First-principles data

## Sr2OF2 (space group P-3m1)
r2SCAN results
atomic volume: 16.6 Å³ per atom

## Ti3Ni4Si4 (space group Immm)
r2SCAN results
atomic volume: 12.8 Å³ per atom

## tetragonal TaSnAlO₆ (space group P4₂nm, tetragonal)
r2SCAN results
atomic volume: 10.8 Å³ per atom

## orthorhombic Cu₁₅Pt₈Li (space group Fmmm, orthorhombic)
r2SCAN results
atomic volume: 12.8 Å³ per atom

## LiAgMg3Ge2S8 (space group P-4)
r2SCAN results
atomic volume: 22.2 Å³ per atom

## rhombohedral HgIn₃Ge₃TaO₁₄ (space group R3̄m, rhombohedral)
HSEsol results
atomic volume: 10.8 Å³ per atom

## trigonal Ti₂NaO₃ (space group P3̄m1, trigonal)
r2SCAN results
atomic volume: 10.4 Å³ per atom

## MgNiO2 (space group R-3m)
HSE06 results
atomic volume: 9.2 Å³ per atom

## trigonal TiZr₂C₂ (space group P3̄m1, trigonal)
r2SCAN+rVV10 results
atomic volume: 14.3 Å³ per atom

## AlTiVO4 (space group Imma)
r2SCAN results
atomic volume: 10.2 Å³ per atom

## rhombohedral Co₈Li₇C₃₂O₃₂I (space group R3m, rhombohedral)
r2SCAN results
atomic volume: 17.2 Å³ per atom

## tetragonal VBi₂O₅ (space group I4mm, tetragonal)
r2SCAN results
atomic volume: 14.1 Å³ per atom